Bi<sub>2</sub>Sb<sub>2</sub>SeTe<sub>5</sub> (No. 1), neutral Te antisite on the Sb site (TeSb) (next to 1 Se and 5 Te), relative to the pure elements, supercell of 30 atoms by DFT-LDA → formation energy E<sub>f</sub> 0.83 eV
Sn2GeSi5 (Amm2), neutral Si-on-Ge antisite, 32-atom cell, from the pure elements by DFT (PBEsol) → formation energy E<sub>f</sub> 0.04 eV
MoSi<sub>4</sub>C<sub>5</sub> (No. 156), neutral C antisite on the Si site (CSi) (site 2 of 4), relative to the pure elements, supercell of 40 atoms by MACE-MPA-0 (machine-learned potential) → formation energy E<sub>f</sub> 3.88 eV
ordered In<sub>0.4</sub>Al<sub>0.6</sub>P (No. 8), neutral vacant P site (VP) (site 1 of 3), relative to the pure elements, supercell of 30 atoms by DFT (PBEsol) → formation energy E<sub>f</sub> 3.66 eV
RbBiTe2 (P63/mmc), neutral Rb interstitial, 32-atom cell, from the pure elements by revPBE (remark: doubtful: it includes the strain energy of another functional's geometry) → formation energy E<sub>f</sub> 1.41 eV
Al3As2Sb (Cm), neutral Sb-on-Al antisite (next to 3 As and 1 Sb), 30-atom cell, from the pure elements by LAK (remark: doubtful: it includes the strain energy of another functional's geometry) → formation energy E<sub>f</sub> 2.47 eV
β-tungsten monoboride, neutral vacant B site (VB), 28-atom supercell, W-rich conditions by r2SCAN meta-GGA (remark: doubtful: it includes the strain energy of another functional's geometry) → formation energy E<sub>f</sub> -0.41 eV
Cd<sub>6</sub>SSe<sub>5</sub> (No. 8), neutral vacant Cd site (VCd) (site 5 of 6), relative to the pure elements, supercell of 24 atoms by PBE+D3(BJ) (remark: doubtful: it includes the strain energy of another functional's geometry) → formation energy E<sub>f</sub> 3.60 eV
NbWSSe3 (P3m1), neutral W-on-Se antisite (site 2 of 3), 24-atom cell, from the pure elements by PET-MAD-S 1.6 (machine-learned potential) (remark: doubtful: it includes the strain energy of another functional's geometry) → formation energy E<sub>f</sub> 4.96 eV
SnPtS<sub>4</sub> (No. 10), neutral vacant S site (VS) (next to 2 Pt and 1 Sn), biaxial ε<sub>∥</sub> = -2.25% in (001) (parent hex. {10-10}), 24 atoms per cell, pure-element chemical potentials by PET-MAD-S 1.6+D3(BJ) (machine-learned potential) → formation energy E<sub>f</sub> 2.15 eV
ordered Sn<sub>0.125</sub>Si<sub>0.875</sub> (No. 160), neutral Sn self-interstitial (Sn<sub>i</sub>), 32-atom supercell, Sn-rich conditions by rSCAN (remark: doubtful: it includes the strain energy of another functional's geometry) → formation energy E<sub>f</sub> 4.24 eV
In4PAs3 (R3m), neutral In vacancy (site 4 of 4), 32-atom cell, from the pure elements by BLYP (remark: doubtful: it includes the strain energy of another functional's geometry) → formation energy E<sub>f</sub> 2.32 eV
GeSi3O8 (Cmmm), neutral Si vacancy (site 1 of 2), 24-atom cell, from the pure elements by SevenNet-l3i5 (machine-learned potential) → formation energy E<sub>f</sub> 14.35 eV
cubic boron monophosphide, neutral B antisite on the P site (BP), 54-atom supercell, B-rich conditions by DFT (PBE) (remark: doubtful) → formation energy E<sub>f</sub> 2.35 eV
In<sub>4</sub>TeSe<sub>2</sub>S (No. 156), neutral vacant In site (VIn) (site 2 of 4), relative to the pure elements, supercell of 32 atoms by PBE+D3(BJ) → formation energy E<sub>f</sub> 2.63 eV
HfZrGe2O8 (I-4), neutral Hf-on-Ge antisite (site 1 of 2), 24-atom cell, from the pure elements by DFT (PBE) (remark: doubtful) → formation energy E<sub>f</sub> -5.10 eV
hexagonal close-packed elemental ruthenium, neutral H interstitial (H<sub>i</sub>), relative to the pure elements, supercell of 36 atoms by PET-OMat-S (machine-learned potential) → formation energy E<sub>f</sub> 0.19 eV
LaAu<sub>2</sub>Si<sub>2</sub> (No. 139), neutral Si antisite on the Au site (SiAu), relative to the pure elements, supercell of 25 atoms by PET-OMat-S (machine-learned potential) → formation energy E<sub>f</sub> 1.33 eV
Y<sub>3</sub>Sc<sub>2</sub>AlN<sub>6</sub> (No. 156), neutral Sc antisite on the Y site (ScY) (site 2 of 3), relative to the pure elements, supercell of 36 atoms by DFT (PBE) → formation energy E<sub>f</sub> -0.41 eV
GeSi<sub>2</sub>N<sub>4</sub> (No. 6), neutral vacant N site (VN) (site 2 of 8), relative to the pure elements, supercell of 28 atoms by PET-OMat-S (machine-learned potential) → formation energy E<sub>f</sub> 3.64 eV
WMoSeTe<sub>3</sub> (No. 156), neutral vacant Te site (VTe) (site 3 of 3), relative to the pure elements, supercell of 24 atoms by DFT (PBE) (remark: doubtful: it includes the strain energy of another functional's geometry) → formation energy E<sub>f</sub> 2.04 eV
GaB<sub>4</sub>P<sub>5</sub> (No. 8), neutral Ga antisite on the P site (GaP) (site 1 of 5), relative to the pure elements, supercell of 30 atoms by PBE+D3(BJ) (remark: doubtful: it includes the strain energy of another functional's geometry) → formation energy E<sub>f</sub> 2.49 eV
ordered W<sub>0.25</sub>Mo<sub>0.75</sub>S<sub>2</sub> (No. 25), neutral Mo self-interstitial (Mo<sub>i</sub>), relative to the pure elements, supercell of 24 atoms by optB86b-vdW (remark: doubtful: it includes the strain energy of another functional's geometry) → formation energy E<sub>f</sub> 2.52 eV
In5AlAs6 (P3m1), neutral Al interstitial, 36-atom cell, from the pure elements by DFT-LDA → formation energy E<sub>f</sub> 2.29 eV